AlGaNAs (space group Pmm2, orthorhombic), +1.5% axial strain along [100] at fixed cross-section by PW91 (remark: doubtful) => N(E) within ~0.2 eV of E_F 0.111 states/eV per atom
Ti₄CdP₄S (space group I4/mmm, tetragonal), at 16 GPa by PW91 => N(E) within ~0.2 eV of E_F 0.580 states/eV per atom
Ga₂NP (space group P3m1, trigonal), at 10 GPa by DFT-PBE => N(E) within ~0.2 eV of E_F 0.074 states/eV per atom
PbSnPBi (space group R3m, rhombohedral), at 1 GPa by DFT-PBE => N(E) within ~0.2 eV of E_F 0.385 states/eV per atom
In₂ScP₂As (space group P6̄m2, hexagonal) by r2SCAN+rVV10 => N(E) within ~0.2 eV of E_F 0.093 states/eV per atom
ordered Hf₀.₇₅Zr₀.₂₅C (space group R3̄m, rhombohedral), -2.25% uniaxial strain parallel to [0001] by DFT-PBE => N(E) within ~0.2 eV of E_F 0.140 states/eV per atom, strain energy 8.323 meV atom⁻¹, tension-positive uniaxial stress -9.093 GPa
HfC (space group P6₃/mmc, hexagonal), at the lattice parameters of HfN by rSCAN => N(E) within ~0.2 eV of E_F 0.200 states/eV per atom
Ni₃Co₃FeMn (space group P4mm, tetragonal) by DFT-r2SCAN => N(E) within ~0.2 eV of E_F 0.645 states/eV per atom, electron spin polarization in an energy window around E_F -54.49 %, largest on-site spin moment 3.357 Bohr magnetons
ordered Zr₀.₅Hf₀.₅Si (space group Pmmn, orthorhombic) by DFT-PBEsol => N(E) within ~0.2 eV of E_F 0.419 states/eV per atom
Ge5Sn (space group I-4m2) by PW91 => N(E) within ~0.2 eV of E_F 0.064 states/eV per atom
MgIn2SnO6 (space group P-6m2) by DFT-PBE (remark: doubtful) => N(E) within ~0.2 eV of E_F 0.043 states/eV per atom
TiN, at the lattice parameters of HfN by DFT-PBEsol => N(E) within ~0.2 eV of E_F 0.541 states/eV per atom, Fermi-surface average of v_F 5.833 10⁵ m/s
L12 Ir₃Ta by vdW-DF-cx => N(E) within ~0.2 eV of E_F 0.362 states/eV per atom, Fermi-surface average of v_F 6.175 10⁵ m/s, G_Hill 227.4 GPa, Young's modulus (Voigt–Reuss–Hill average) 563.5 GPa, elastic stiffness constant C11 579.8 GPa, elastic stiffness constant C12 249.9 GPa
ReTiSe₄ (space group P6̄m2, hexagonal) by vdW-DF-cx => N(E) within ~0.2 eV of E_F 0.721 states/eV per atom, largest on-site spin moment 0.001 Bohr magnetons
CdAu₂Pt₄Li (space group Pmmm, orthorhombic), biaxial ε_∥ = +2.4%, (001) plane by DFT (LDA) => N(E) within ~0.2 eV of E_F 0.517 states/eV per atom, average of the two in-plane principal stresses (tension taken as positive) 4.149 GPa
VSi (space group Cmmm, orthorhombic), at the lattice parameters of TiSi by PBEsol+SOC => N(E) within ~0.2 eV of E_F 0.986 states/eV per atom
AlGaTe₃ (space group C2/m, monoclinic) by PW91 (remark: doubtful) => N(E) within ~0.2 eV of E_F 0.127 states/eV per atom
GaAs (space group P6₃/mmc, hexagonal) by PBEsol+D3(BJ) => N(E) within ~0.2 eV of E_F 0.398 states/eV per atom, Fermi-surface average of v_F 9.315 10⁵ m/s
PdPtCoMn (space group Pmmm, orthorhombic) by DFT-r2SCAN => N(E) within ~0.2 eV of E_F 0.643 states/eV per atom, Fermi-surface average of v_F 4.351 10⁵ m/s, electron spin polarization in an energy window around E_F -50.33 %, largest on-site spin moment 3.950 Bohr magnetons
Zn₂Ca (space group P6/mmm, hexagonal), biaxial ε_∥ = +1%, (0001) plane by PBE+D3(BJ) => N(E) within ~0.2 eV of E_F 0.666 states/eV per atom, Fermi-surface average of v_F 5.889 10⁵ m/s
rock-salt AgF (space group Fm-3m), +1.2% uniaxial strain along [001] by revPBE (remark: doubtful) => N(E) within ~0.2 eV of E_F 0.161 states/eV per atom
AuMg3 (space group P63/mmc), on the lattice of AuHg3 by PBE+D4 (remark: doubtful) => N(E) within ~0.2 eV of E_F 0.353 states/eV per atom
Zn₂Mg₆PN (space group P4/mmm, tetragonal) by DFT-PBE => N(E) within ~0.2 eV of E_F 0.379 states/eV per atom, G_Hill 26.95 GPa, Young's modulus (Voigt–Reuss–Hill average) 68.68 GPa, elastic stiffness constant C11 100.3 GPa, elastic stiffness constant C12 23.67 GPa, elastic stiffness constant C13 24.78 GPa
HfPt2CoSi4 (space group Pm) by DFT-PBEsol => N(E) within ~0.2 eV of E_F 0.369 states/eV per atom